According to HSE06-D3(BJ)//r2SCAN+rVV10, the reaction SiH2(NHtBu)2 → SiH2(NHtBu)* + NHtBu* (dissociative adsorption) on bare α-Al2O3(0001) (simulation box cross-sectional area: 1.37 nm2) (remark: not checked against measurements) has an E_product − E_separated reactants at the lowest-energy site found of -3.25 eV.

According to PBE0-D3(BJ)//ωB97X-D3(BJ), the gas-phase ion-pair formation e⁻ + ScCl2(OSiMe3) → ScCl2⁺ + OSiMe3⁻ + e⁻ (remark: not checked against measurements) has a thermodynamic energy threshold E_thr at 0 K of 10.04 eV.

According to r²SCAN, a complex of Mg substituting for In and a P-on-In antisite defect in cubic InP (space group F-43m, #216) (charge +1, Cs symmetry, local vibrational mode: the 4th highest of 12 found about its light atoms) (remark: further local modes may be missing) has a fraction of the mode's kinetic energy on one P atom 2.23 Å from the defect P atom of 0.04, a mode kinetic energy fraction on the 3rd largest contributor of the 3 P neighbours 2.27 Å from the defect's P of 0.04 and an angle between ⟨110⟩ and the displacement of the defect P atom of 1 °.

At the r²SCAN level, Mg-Si codoped zincblende Al0.67Sc0.33N with 8.33% and 8.33% of the cations replaced, respectively (relaxed lattice parameters and positions (zero stress), one Al24Sc16Si4Mg4N48 SQS, no configurational averaging) (remark: not checked against measurements) shows an a-axis length of 4.545 Å.

According to HSE06, Fe on Ga's site next to Sn on Ga's site in beta-Ga2O3 (space group C2/m) (charge +1, spin 5/2, on the Ga site with 6 O at a mean 2.00 Å and the Ga site with 6 O at a mean 2.00 Å, about C1 symmetry, nucleus: Ga with 4 O at 1.83 to 1.86 Å, 3.26 Å from the atom with the most spin) (remark: the isotropic part lacks core polarization) has a ⁶⁹Ga isotropic hyperfine coupling of 4.87 MHz and a ⁶⁹Ga anisotropic hyperfine parameter b (A∥ = a + 2b) of 0.79 MHz.

According to PBE0-D3(BJ)//ωB97X-D3(BJ), the prereaction complex for the ligand exchange HfH2F2(g) + AlH3(g) → HfH3F(g) + AlH2F(g) (2S+1 = 1) (remark: not checked against measurements) has a H − H(separated reactants) at 298 K of -161.8 kJ mol⁻¹.

At the HSE06 on r2SCAN geometries level, CdTe (space group F-43m, #216) (under uniaxial tension along [210], all other stress components relaxed) (remark: the same calculation in r2SCAN missed its lab check; a rough estimate, from a coarse k-mesh) shows a tensile σ_ideal (estimated at r2SCAN ε_peak) of 6.41 GPa.

At the r2SCAN molecular dynamics level, a primary knock-on oxygen atom in InGaZnO4 (layered, Ga/Zn-ordered structure, axes b < a < c, bonded to 3 In and 1 Zn, 182-atom cell at 0 K, kicked about 3° off [010], 43° from pointing at a bonded neighbour, on a line that passes 0.2 Å from the O atom 3.3 Å ahead) (remark: this method missed its lab check in oxides; may be off, as a trajectory didn't conserve energy well; may depend on the k-points and the cell's size; from the kinematics of one head-on collision with a free atom) shows a lowest H ion impact energy that can deliver the threshold recoil for any residual damage of 61.4 eV, a lowest He ion impact energy that can deliver the threshold recoil for any residual damage of 21.4 eV, a lowest B ion impact energy that can deliver the threshold recoil for any residual damage of 14.2 eV, a lowest F ion impact energy that can deliver the threshold recoil for any residual damage of 13.8 eV, a lowest Ar ion impact energy that can deliver the threshold recoil for any residual damage of 16.8 eV and a lowest As ion impact energy that can deliver the threshold recoil for any residual damage of 23.6 eV.

At the DD-r2SCAN level, a complex of Al substituting for Hf and a missing O atom in monoclinic HfO2 (on O bonded to 3 Hf at 2.08 Å on average, magnetization 1 μB per cell at charge +2 and 0 μB per cell at charge +1, not the lowest-energy form at charge +1) (remark: from an extrapolated curve; such values missed their lab check) shows an energy released on relaxing charge state +2 from the equilibrium geometry of charge state +1 to its own of 1.49 eV and a Huang–Rhys factor on the q = +2 potential energy surface, starting from the q = +1 structure of 61.

At the HISS level, a near-interface S_C defect in SiO2/4H-SiC(11-20) (Δz = 2.2 Å into 4H-SiC from interface 1) (remark: one site in one model; shallow levels aren't counted) shows a lowest-formation-energy charge state with the Fermi level at the valence band edge of 4H-SiC of 1 e and a lowest-formation-energy charge state at the 4H-SiC conduction band minimum of 0.00 e.

At the r2SCAN+rVV10 level, an m-ZrO2 (-111) slab in vacuum (P21/c, 6 cation layers) (bare, doped with 1 N for O and 1 F for O per 44 Å² cell, dopants in the outermost cation layer) (remark: not checked against measurements) shows a mean bond-vector displacement upon doping in cation plane 1 from the face nearest the dopants of 0.14 Å, a mean bond-vector displacement upon doping in cation plane 2 from the face nearest the dopants of 0.04 Å, a mean bond-vector displacement upon doping in cation plane 3 from the face nearest the dopants of 0.01 Å, a mean bond-vector displacement upon doping in cation plane 4 from the face nearest the dopants of 0.00 Å, a mean bond-vector displacement upon doping in cation plane 5 from the face nearest the dopants of 0.00 Å and a mean bond-vector displacement upon doping in cation plane 6 from the face nearest the dopants of 0.01 Å.

At the PBEsol on r2SCAN geometries level, Hf diffusing by the vacancy mechanism in TaSi2 (space group P6_222, #180) (replacing tantalum, with a tantalum-site vacancy as its partner) (remark: not checked against measurements; an upper bound; activation energies built on it missed their lab check) shows an Em along [001] of 5.69 eV, an upper-bound activation energy for migration in three dimensions of 5.70 eV and a highest transition-state energy among the impurity hops, referenced to the ground-state impurity–vacancy complex of 4.90 eV.

According to rev-vdW-DF2, OOH adsorbed on Ru(0001) precovered with 1.9 (EtCp) per nm² (1.59 nm² cell) (remark: this method missed its lab check on clean surfaces; an adsorbed state may be short-lived; a bond is so stretched that an adsorbate may be little more than its pieces; includes a transfer of charge that depends on the cell, and is probably overstated; the clean surface's cell may differ in width) has a ΔE_ads relative to the clean surface (positive = weaker adsorption) of 0.03 eV.

According to r2SCAN+rVV10, the reaction Si-N + CH3OH → Si-OCH3 + H-N of one molecule with one Si-N bond in amorphous SiOCN with 11% H (modelled as Si40O40N18C10H14) (at one 1.78 Å bond picked as typical, with the attacked Si bonded to 1 O, 2 N and 1 C, and the leaving N to 3 Si at angles of 109° and 126° to the bond, with the molecule beside it, before it reacts) (remark: the glass is a bond-switching model) has an interatomic distance from the attacked Si center to the leaving-group N of 1.78 Å, a Si–O distance (attacked atom to the molecule's O) of 5.17 Å, an internuclear distance r from the transferred H to the O of the attacking molecule of 0.97 Å and a distance d(N–H) between the leaving and transferred atoms of 6.41 Å.

At the optB88-vdW//rev-vdW-DF2 level, the reaction Co(tmeda)Cl2* → Co(CH3N(CH2)CH2CH2N(CH3)CH3)Cl2* + H* on Co/Si-terminated CoSi(100) precovered with 3.8 I per nm² (1.56 nm² cell, tmeda: tetramethylethylenediamine) (remark: the same calculation in rev-vdW-DF2 missed its lab check on clean surfaces' barriers; the search may have missed a lower arrangement of the layer; any barrier to entering the layer is left out) shows an Ea,app (from the gas-phase reactant) of -1.21 eV.

At the r²SCAN level, a freestanding 0.71 nm thick membrane with (10-10) surface orientation, made of Ta2N (space group P-3m1, #164) (8-layer slab, Ta-terminated on both sides, outermost Ta–Ta interlayer spacing 0.89 Å before relaxation) (remark: this method missed its lab check on elements' work functions; magnetic here, unlike the bulk, perhaps spuriously) shows a WF of 4.20 eV.

At the PBE0-D3(BJ)/SMD//B3LYP-D4 level, the aqueous-phase Si–O bond cleavage of Si(NH2)(OH)2–OSiH3 (silicon oxynitride cluster) by HF2⁻ in the presence of NH4⁺ (associative mechanism, 3 additional explicit waters, preformed etchant complex at 1 mol/L) (remark: this method missed its lab check; probably overstates the barrier, as another protonated group would leave first; a lower path may exist) shows a Gibbs free energy barrier at 25 °C (largest rise from the reactants or any preceding minimum) of 63.4 kJ mol⁻¹ and a log10 of the reaction rate per bond in 1/s from the Eyring equation at 25 °C with the preassociated etchant complex at 1 M of 1.7.

At the r²SCAN level, an O atom (bonded to 3 Ga; 3.98 Å from the defect) at an O vacancy (charge 0; the missing O was bonded to 3 Ga; nearest metals Ga at 1.4 Å, Ga at 1.5 Å, Ga at 2.8 Å, Ga at 3.4 Å and Ga at 3.6 Å) in non-crystalline Ga-Zn oxide of metal composition Ga:Zn = 2:1 (remark: such values missed their lab check; a learned potential made the glass; includes a lasting rearrangement of the glass) shows an electric quadrupole coupling constant C_Q of the O-17 nucleus of 5.49 MHz and an EFG asymmetry parameter η of 0.25.

At the rev-vdW-DF2 level, the band of the Ge-Si stretch of Si bonded to three C and Ge (mixed with the motion of the slab's own bonds; one mode per cell) at the reacting site after the step SiMe3(NMe2) → SiMe3* + NMe2* on bare buckled-dimer Ge(100)-p(2×2) surface (computational cell 1.3 nm² in area) (remark: the product may have lower forms) shows a harmonic wavenumber of 331 cm⁻¹.

At the HSE06 on r2SCAN+rVV10 geometries level, the ML ZrSe2/ML Al2Se3 vdW heterostructure (Al2Se3 in the polar α-In2Se3 phase) (1×1 ZrSe2 overlayer on the sixfold side of a 1×1 polar layer strained to match it, polarization directed away from the overlayer) (remark: not checked against measurements) shows a VBM at Γ relative to the vacuum level above of -6.204 eV, a layer 1 contribution to the VBM (layers counted from the bottom) of 0.00 %, a layer 2 contribution to the VBM (layers counted from the bottom) of 100 %, a CBM at M vs. vacuum (top surface) of -5.028 eV, a wavefunction weight on layer 1 from the bottom at the conduction band edge Ec of 5 % and a wavefunction weight on layer 2 from the bottom at the conduction band edge Ec of 95 %.

According to harmonic transition-state theory on rev-vdW-DF2, the reaction HfCp2(NH)* → HfCp2* + NH* on Hf/N-terminated HfN(100) (remark: this method missed its lab check on barriers; an adsorbate's ring lies on the surface, and has nearly left its metal; the barrier may be far too high, as the path may not begin at the reactant's lowest pose) has a log₁₀ of the forward rate constant kf (s⁻¹) at 200 °C of -10.4, a log₁₀ of the forward rate constant kf (s⁻¹) at 300 °C of -6.3 and a log₁₀ of the forward rate constant kf (s⁻¹) at 400 °C of -3.5.

At the ωB97X-D3(BJ) level, the MeCpPtMe3 + SiCl4 → MeCpPtMe2Cl + SiCl3CH3 exchange in the gas phase shows a reacting Pt-C bond length in reactant 1 of 2.05 Å, a Mayer bond index for the Pt-C bond that reacts in the first reactant of 0.95, a Hirshfeld charge of Pt in the first reactant of 0.49 e, a bond distance d(Si–Cl) (reactant 2, reacting bond) of 2.02 Å, a Mayer bond order of the reacting Si-Cl bond in the second reactant of 1.25 and a Hirshfeld atomic charge q(Si) in the second reactant of 0.34 e.

At the r²SCAN level, an added Be atom in a-Ta39Al14N47 (initial guess: largest voids, structure relaxed, mean across sites) (remark: a learned potential made the glass) shows a magnetic moment of Be at the saddle point of the lowest-barrier hop of 0 μ_B and a first-neighbor distance of Be at the saddle of the hop with the lowest activation energy of 1.61 Å.

According to rev-vdW-DF2//r2SCAN+rVV10, the reaction 1/2 N2(g) → N(surface) on 12.8 N atoms nm⁻² on initially bare CoSi2(111) ending in a Si-Co-Si trilayer (periodic surface cell, 1.10 nm² in area) (remark: not checked against measurements; a rebuilt layer, which a real surface needn't reach) has an average reaction energy from zero to this coverage of -1.26 eV and a mean energy change of the reaction on going from 8.2 nm⁻² to this coverage of -1.80 eV.

At the HSE06 level, Mg on Si's site next to Si on C's site in 4H-SiC (space group P63mc) (4H polytype, charge +3, spin 1/2, on the quasi-cubic site of C and the quasi-cubic site of Si, about Cs symmetry, nucleus: Si with 4 C at 1.88 to 1.93 Å, 2.93 Å from the atom with the most spin) (remark: the isotropic part lacks core polarization) shows a smallest-magnitude principal value of the ²⁹Si hyperfine tensor of -18.5 MHz, a median-magnitude eigenvalue of A(²⁹Si) of -19.2 MHz and a silicon-29 hyperfine interaction along the principal axis of strongest coupling of -24.5 MHz.

At the r2SCAN with HSE06 band edges level, Pt substituting for Ta in anosovite-type Ta3N5 (8f Wyckoff site, 6 N neighbours at a mean 2.09 Å, Δμ_Pt = -0.46 eV, Δμ_Ta = -1.68 eV) (remark: not checked against measurements) shows a formation energy (charge -3, Fermi level at VBM) of 11.43 eV and a formation energy with the Fermi level at midgap of 6.07 eV.

According to r²SCAN, diamond:B (Fd-3m host, 0.781% B occupancy of the C sites, 1.4×10²¹ dopants per cm³) (neutral dopants in a periodic supercell, undoped r2SCAN lattice parameters, without SOC) (remark: the same calculation in HSE06 missed its lab check) has a rigid-band m*_opt of the dopant-free host at matched hole concentration of 0.495 mₑ and a bare plasma frequency ωp of the pristine host under rigid-band p-type doping to the same carrier density of 1.96 eV.

According to binary-encounter-Bethe (BEB) theory on Hartree-Fock orbitals with an ωB97M-V threshold, gaseous Hf(NMe2)3(O2CH) (name: tris(dimethylamido)(formato)hafnium) (remark: not checked against measurements) has a rate coefficient for ionization by electron impact (Maxwell–Boltzmann distribution, k_BT_e = 2 eV) of 9.4e-16 m³/s, a rate coefficient for ionization by electron impact (Maxwell–Boltzmann distribution, k_BT_e = 3 eV) of 6.4e-15 m³/s, a rate coefficient for ionization by electron impact (Maxwell–Boltzmann distribution, k_BT_e = 5 eV) of 3.9e-14 m³/s and a rate coefficient for ionization by electron impact (Maxwell–Boltzmann distribution, k_BT_e = 10 eV) of 2e-13 m³/s.

At the PBEsol ΔSCF on r2SCAN+rVV10 geometries level, an O atom (bonded to N and Si of the surface) of adsorbed atomic O on (0001)-oriented β-Si3N4 with 6.0 F per nm² and 6.0 NH per nm² (θ = 0.67 nm⁻²) (remark: not checked against measurements; a bond of the surface opens) shows an O 1s BE shift from O with 2 bonded H neighbors in H2O vapor of -2.12 eV.

At the rev-vdW-DF2 level, the band of the bend of SiH bonded to three Si (2 modes per cell) beside the reacting site before the step SbH3(g) → SbH2* + H* (at two bonded surface atoms (bare Si and bare Si)) on Si(110) slab with H atoms on the remaining surface sites (computational cell 1.3 nm² in area) shows a harmonic vibrational frequency (intensity-weighted average) of 601 cm⁻¹.

At the PBE0-D3(BJ)//ωB97X-D3(BJ) level, the gas-phase protolysis AlH2(CH3) + H2 → AlH3 + CH4 shows a reaction enthalpy ΔHr (298 K) of -13.3 kJ mol⁻¹.

At the LC-ωPBE-D3(BJ)/SMD//B3LYP-D4 with no outer waters level, the 2-electron reduction of aqueous [TeO2F2(OH)2]²⁻, with uptake of 2 H⁺, to [TeO2F2]²⁻ and 2 H2O (remark: the same calculation in ωB97M-V/SMD missed its lab check; the method's mean absolute error on like measurements is 0.44 V) shows a standard reduction potential E° versus the standard hydrogen electrode of 1.05 V.